orthorhombic lanthanum dititanate (space group #36), point defect Ga$_\text{Ti}$ (site 2 of 2), 1 in 8 by DFT (PBEsol) → total spin magnetic moment of the cell 1 μB, maximum site-projected spin moment 0.316 μB